Calculations on LaMnO3 [C2/c, no. 15] with r2SCAN+U yield a resistivity × MFP, worst axis of 124 ×10⁻¹⁶ Ω m² and a spin polarization of the current of 100 %.
With DFT-r2SCAN, we obtain for Ba4SrAu2 [Ima2, no. 46] a resistivity × MFP, worst axis of 64.8 ×10⁻¹⁶ Ω m² and a spin polarization of the current of -15 %.
Calculations on YNi4P2 [P42/mnm, no. 136] with DFT-r2SCAN yield a resistivity × MFP, worst axis of 19.1 ×10⁻¹⁶ Ω m².
Calculations on dhcp Co [P63/mmc] with DFT-r2SCAN yield a resistivity × MFP, worst axis of 7.58 ×10⁻¹⁶ Ω m² and a spin polarization of the current of 59 %.
Calculations on Sr2Ni3ZnAs4 [P-4m2] with DFT-r2SCAN yield a resistivity × MFP, worst axis of 43.7 ×10⁻¹⁶ Ω m².
With DFT-r2SCAN, we obtain for Sc4Ru2CuZn [R-3m, no. 166] a resistivity × MFP, worst axis of 11.9 ×10⁻¹⁶ Ω m².
Calculations on Ca2PdZn7 [P-4m2, no. 115] with DFT-r2SCAN yield a resistivity × MFP, worst axis of 25.5 ×10⁻¹⁶ Ω m².
With DFT-r2SCAN, we obtain for Ta2Co2Rh [P4/mbm, no. 127] a resistivity × MFP, worst axis of 17.0 ×10⁻¹⁶ Ω m².